| Crystal | Space group | Functional | DOS effective mass m_d* of the conduction band [m₀] | N_c at 300 K [cm⁻³] | Energy offset of the second conduction band from the first [eV] | Hole effective mass [m₀] | Effective hole mass for density of states calculations [m₀] | N_v at 300 K [cm⁻³] |
|---|---|---|---|---|---|---|---|---|
| BaH2Cl4 | Fddd | r²SCAN+rVV10 | 1.3 | 3.7e+19 | 0.00 | 3.4 | 4.1 | 2e+20 |